Calculated properties

Crystal	Symmetry	Functional	Remark	Result
Cr2Mn3H5	C2/m	r2SCAN	-	bulk modulus 125 GPa
orthorhombic AuBO2	Pnma, no. 62	r2SCAN	-	formation energy from the elements -1.4 eV atom⁻¹
RhVS4	P21/c	r2SCAN+rVV10	-	V/N 17 A^3/atom
triclinic MoGaCuO5	P-1, no. 2	r2SCAN	-	crystal density 5.50 g/cm³; E_hull (compound itself excluded from the hull) 43 meV/atom; cohesive energy per atom 5.07 eV atom⁻¹
orthorhombic OsBa2O3N	Cmcm, no. 63	r2SCAN	-	formation energy from the elements -1.9 eV atom⁻¹
orthorhombic Ni3Sc3Y2	Pbcm, no. 57	r2SCAN	-	V/N 20 A^3/atom
triclinic RuAg2CO2F6	P-1, no. 2	r2SCAN	the magnetic order is undecided	maximum local moment m_max 1.17 Bohr magnetons; magnetization 0.12 T; energy by which FM order is favored over the best competing order 1 meV per magnetic atom
monoclinic Fe2GeO5(001) surface	P2/m, no. 10	r2SCAN	may be polar	surface energy σ 0.6 J m-2